Task: estimate the r²SCAN+rVV10 result for In<sub>Mo</sub> in molybdenum trioxide-II (1 out of 8).
Answer: net spin magnetization integrated over the cell 3 μB and largest single-site spin moment (m<sub>max</sub>) 1.518 μB

Q: What does r²SCAN+rVV10 give for Pt<sub>V</sub> in monoclinic calcium orthovanadate (space group C2/m, monoclinic) (1 out of 8)?
A: The net spin magnetization integrated over the cell is 3 μB and the largest single-site spin moment (m<sub>max</sub>) is 0.991 μB.

Task: estimate the vdW-DF2 result for Lu<sub>Ba</sub> in rhombohedral Ba<sub>3</sub>W<sub>2</sub>O<sub>9</sub> (space group R-3c, rhombohedral) (1 out of 6).
Answer: net spin magnetization integrated over the cell 1 μB and largest single-site spin moment (m<sub>max</sub>) 0.289 μB

Q: What does PBEsol+D3 give for Bi<sub>Ge</sub> in tetragonal germanium diselenide (space group I-42d, tetragonal) (1 out of 16) (remark: doubtful: the moment doesn't fit the electron count, so bands are partly filled on this k-mesh)?
A: The net spin magnetization integrated over the cell is 0.787 μB and the largest single-site spin moment (m<sub>max</sub>) is 0.070 μB.

Q: What does mBEEF give for F substituting for O (5-fold site) in Rb3FeO3 (space group C2/m) (1 in 12)?
A: The net spin magnetization integrated over the cell is 1 μB and the largest single-site spin moment (m<sub>max</sub>) is 3.897 μB.

Q: What does HSE06 hybrid DFT give for MnCd7As16 (space group C2) (close pair)?
A: The net spin magnetization integrated over the cell is 10 μB, the largest single-site spin moment (m<sub>max</sub>) is 4.606 μB and the pairwise interaction energy ΔE<sub>int</sub> (positive = repulsive) is -0.004 eV.

Task: estimate the HSE06 hybrid DFT result for W<sub>Mo</sub> in cubic iron(II) molybdate (space group F-43m, cubic) (1 out of 4).
Answer: net spin magnetization integrated over the cell 16 μB and largest single-site spin moment (m<sub>max</sub>) 3.625 μB

Q: What does DFT (PBEsol) give for Ni<sub>Mg</sub> in orthorhombic MgVO<sub>3</sub> (space group Cmcm, orthorhombic) (1 out of 6) (remark: doubtful: the moment doesn't fit the electron count, so bands are partly filled on this k-mesh)?
A: The net spin magnetization integrated over the cell is 6.755 μB and the largest single-site spin moment (m<sub>max</sub>) is 1.153 μB.